First-principles data

Within r2SCAN meta-GGA, Sn2Pt9Zr in P4/mmm is found to have an unscreened Drude ħω_p of 1.99 eV, a minimum principal-axis bare plasma energy ħω_p,min of 1.75 eV, a lowest plasmon excitation energy of 22.78 eV, a fraction of incident sunlight absorbed by an opaque specimen of 42 %, a light transmittance τv of a 10 nm layer of 11 % and a bandwidth of hyperbolic dispersion of 0.00 eV.

Within r2SCAN meta-GGA, Zr2MnRh in P4/mmm is found to have an unscreened Drude ħω_p of 5.48 eV, a minimum principal-axis bare plasma energy ħω_p,min of 5.39 eV, a lowest plasmon excitation energy of 12.19 eV, a plasmonic quality factor −ε1/ε2 at 633 nm of 0.31, a fraction of incident sunlight absorbed by an opaque specimen of 39 % and a light transmittance τv of a 10 nm layer of 28 %.

Within r2SCAN meta-GGA, Ga5Rh6Ta in Cmmm is found to have an unscreened Drude ħω_p of 4.11 eV, a minimum principal-axis bare plasma energy ħω_p,min of 2.25 eV, a lowest plasmon excitation energy of 18.85 eV, a fraction of incident sunlight absorbed by an opaque specimen of 47 %, a light transmittance τv of a 10 nm layer of 23 % and a bandwidth of hyperbolic dispersion of 0.22 eV.

Within r2SCAN meta-GGA, Ni2YB2 in C2/c is found to have an unscreened Drude ħω_p of 3.44 eV, a minimum principal-axis bare plasma energy ħω_p,min of 2.59 eV, a lowest plasmon excitation energy of 16.59 eV, a plasmonic quality factor −ε1/ε2 at 633 nm of 0.02, a fraction of incident sunlight absorbed by an opaque specimen of 44 % and a light transmittance τv of a 10 nm layer of 29 %.

rhombohedral perovskite NiLaO3 was studied in r2SCAN+U, where its unscreened Drude ħω_p equals 2.58 eV, its lowest plasmon excitation energy equals 10.79 eV, its fraction of incident sunlight absorbed by an opaque specimen equals 70 %, its light transmittance τv of a 10 nm layer equals 74 %, its bandwidth of hyperbolic dispersion equals 0.00 eV and its avg. Im ε_inter for λ from 800 to 2500 nm equals 6.8.

Within r2SCAN meta-GGA, Zr2Ru5B2P in P4/mbm is found to have an unscreened Drude ħω_p of 3.04 eV, a minimum principal-axis bare plasma energy ħω_p,min of 2.00 eV, a lowest plasmon excitation energy of 22.77 eV, a fraction of incident sunlight absorbed by an opaque specimen of 49 %, a light transmittance τv of a 10 nm layer of 17 % and a bandwidth of hyperbolic dispersion of 0.00 eV.

Within r2SCAN meta-GGA, HfScSe3 in C2/m is found to have an unscreened Drude ħω_p of 3.44 eV, a minimum principal-axis bare plasma energy ħω_p,min of 2.54 eV, a lowest plasmon excitation energy of 1.56 eV, an optical transparency window width ΔE above the plasmon of 0.57 eV, a fraction of incident sunlight absorbed by an opaque specimen of 64 % and a light transmittance τv of a 10 nm layer of 67 %.

Within r2SCAN meta-GGA, Au3Rb2 in Immm is found to have an unscreened Drude ħω_p of 4.03 eV, a minimum principal-axis bare plasma energy ħω_p,min of 2.12 eV, a lowest plasmon excitation energy of 6.54 eV, a fraction of incident sunlight absorbed by an opaque specimen of 57 %, a light transmittance τv of a 10 nm layer of 43 % and a bandwidth of hyperbolic dispersion of 0.11 eV.

HfAu4In in C2/m was studied in r2SCAN meta-GGA, where its unscreened Drude ħω_p equals 3.71 eV, its minimum principal-axis bare plasma energy ħω_p,min equals 2.84 eV, its lowest plasmon excitation energy equals 11.72 eV, its plasmonic quality factor −ε1/ε2 at 633 nm equals 0.02, its fraction of incident sunlight absorbed by an opaque specimen equals 41 % and its light transmittance τv of a 10 nm layer equals 17 %.

Within r2SCAN meta-GGA, Mg2Au4Zn in C2/m is found to have an unscreened Drude ħω_p of 6.95 eV, a minimum principal-axis bare plasma energy ħω_p,min of 6.11 eV, a plasmonic quality factor −ε1/ε2 at 633 nm of 1.5, a fraction of incident sunlight absorbed by an opaque specimen of 21 %, a light transmittance τv of a 10 nm layer of 30 % and a bandwidth of hyperbolic dispersion of 0.00 eV.

In7Cu5Mg in Imm2 was studied in r2SCAN meta-GGA, where its unscreened Drude ħω_p equals 5.62 eV, its minimum principal-axis bare plasma energy ħω_p,min equals 5.23 eV, its lowest plasmon excitation energy equals 11.81 eV, its plasmonic quality factor −ε1/ε2 at 633 nm equals 1.2, its fraction of incident sunlight absorbed by an opaque specimen equals 20 % and its light transmittance τv of a 10 nm layer equals 16 %.

Ag2SrTeSe4 in Imma was studied in r2SCAN+rVV10, where its unscreened Drude ħω_p equals 1.56 eV, its minimum principal-axis bare plasma energy ħω_p,min equals 1.40 eV, its lowest plasmon excitation energy equals 15.33 eV, its plasmonic quality factor −ε1/ε2 at 633 nm equals 0.19, its fraction of incident sunlight absorbed by an opaque specimen equals 44 % and its light transmittance τv of a 10 nm layer equals 25 %.